First-principles data

A Zn-on-Al substitution (10-fold site) in intermetallic RuCuAl4 (#166) (Zn doping level: 6.25%) was studied in LDA, where its average DOS within approximately ±0.4 eV of the Fermi level equals 0.394 states/eV per atom.
A Zr-on-Ti substitution in titanium molybdenum silicide TiMoSi2 (#31) (Zr doping level: 12.5%) was studied in LDA, where its average DOS within approximately ±0.4 eV of the Fermi level equals 0.582 states/eV per atom.
A substitutional P impurity (site 1 of 2) in Sn (#194) (P doping level: 3.12%) was studied in TPSS, where its average DOS within approximately ±0.4 eV of the Fermi level equals 0.153 states/eV per atom.
Within PBEsol, the chromium silicide Cr3Si (#223) is found to have an average DOS within approximately ±0.4 eV of the Fermi level of 0.689 states/eV per atom.
TaPbSeS (#157) was studied in PBE (remark: doubtful), where its average DOS within approximately ±0.4 eV of the Fermi level equals 0.314 states/eV per atom.
A F-on-O substitution (4-fold site) in strontium ruthenium hafnium oxide Sr2RuHfO6 (#87) (F doping level: 16.7%) was studied in AM05 (remark: doubtful: the average over energy may be far from the value at the Fermi level itself, and can even change the other way), where its average DOS within approximately ±0.4 eV of the Fermi level equals 0.339 states/eV per atom and its spin polarization P close to the Fermi level equals -52.85 %.
A neutral C interstitial defect in intermetallic MgY (#187) (24 atoms per supercell) was studied in MS2 (remark: doubtful: the cells may differ in a second way, such as a distortion that only some of them made, so their differences needn't come from the stated change), where its average DOS within approximately ±0.4 eV of the Fermi level equals 1.095 states/eV per atom.
A sheet of TaWSe4 was studied in PBE, where its average DOS within approximately ±0.4 eV of the Fermi level equals 0.483 states/eV per atom.
A Ni-on-Si substitution in ZrCuSiAs (#129) (Ni doping level: 25%) was studied in PBEsol, where its average DOS within approximately ±0.4 eV of the Fermi level equals 0.345 states/eV per atom.
A neutral C interstitial defect in hafnium zinc germanide HfZn2Ge (#123) (32 atoms per supercell) was studied in PBEsol, where its average DOS within approximately ±0.4 eV of the Fermi level equals 0.324 states/eV per atom.
Be6P2BiAs (#42) was studied in PBEsol+D3, where its average DOS within approximately ±0.4 eV of the Fermi level equals 0.056 states/eV per atom.
A neutral Si vacancy in pyrite-type SiAs2 (Pa-3) (24-atom cell) was studied in PBE, where its average DOS within approximately ±0.4 eV of the Fermi level equals 0.368 states/eV per atom.